Computed values

* Cr1 In7 O32 V8 (No. 12): r2SCAN meta-GGA shear modulus 47 GPa, Young's modulus 121 GPa
* ordered Mg₀.₇₅Hg₀.₂₅Te (No. 121): r2SCAN+rVV10 density 4.81 g/cm³, energy above competing phases 10 meV/atom, cohesive energy 2.81 eV/atom
* In4GeS4 (Pa-3): r2SCAN, averaged at 300 K, over all directions mean hole mass 1.34 mₑ
* K1 Sc1 Te3 Zn1 (No. 63): HSE06 hybrid DFT calculated least direct gap 1.72 eV